Calculated properties

DFT-r2SCAN run on hexagonal GaN2Zr3 [P63/mmc, #194] finished: volume = 14.7 Å³ per atom
r²SCAN+rVV10 run on trigonal AsTe5 [P-3m1, #164], ISPIN = 1 finished: volume = 29.7 Å³ per atom